{"formula": "isolated slab with 8 metal-atom layers built from bulk ferroelectric Pca21 ZrO2 in the (011) orientation", "case": "c as polar axis, F⁻ bound to the positive polar surface and F on O sites of the negative one, areal density 2 per 38 Å² each", "xc": "r²SCAN+rVV10", "remark": "not checked against measurements; includes the effect of the field from its faces' net charge; it may have no barrier to the lower form; only metastable", "excess stress per surface in the direction of the 5.27 Å cell edge (positive values tensile) [N/m]": -1.66, "excess in-plane normal force per unit width per face perpendicular to the 5.27 Å cell edge (positive in tension) [N/m]": 3.46, "magnitude of the shear component of the excess stress per face along the 5.27 Å axis [N/m]": 0.02}